First-principles data

* Ga2TeSe [P3m1]: PET-OMat-S+D3(BJ) (machine-learned potential) formation energy -0.4 eV/atom
* KRbS3 [Cmc2_1]: r²SCAN formation energy -1.0 eV/atom
* Al12ZrHf3 [Amm2]: PBE (remark: doubtful: it relaxed to a cell whose proportions differ from the given one's by over 8%) formation energy -0.4 eV/atom
* Ti2CoPtSi2 [P21/m]: PBE (remark: doubtful: it includes the strain energy of another functional's geometry) formation energy -0.9 eV/atom
* Zn2SSe [R3m]: LDA (remark: doubtful: it includes the strain energy of another functional's geometry) formation energy -0.8 eV/atom
* VLu2AsS8 [I-4m2]: r²SCAN formation energy -1.1 eV/atom
* alpha-GeSe [Pnma]: LDA formation energy -0.2 eV/atom; vs expt.: formation enthalpy -50.3 kJ/mol (298.15 K)
* PdNiGe2 [Pmn2_1]: r²SCAN formation energy -0.3 eV/atom
* Cd5S4Se [Imm2]: MACE-MPA-0 (machine-learned potential) formation energy -0.6 eV/atom
* wurtzite mercury sulfide: PBEsol (remark: doubtful) formation energy -0.2 eV/atom; vs expt.: HgS (phase not stated): formation enthalpy -0.302 eV/atom (298 K)
* InAlSc3YN6 [Pmm2]: RPBE (remark: doubtful: it includes the strain energy of another functional's geometry) formation energy -1.3 eV/atom
* α-ferrous sulfate: PBE formation energy -1.2 eV/atom; vs expt.: formation enthalpy -928.85 kJ/mol (298 K)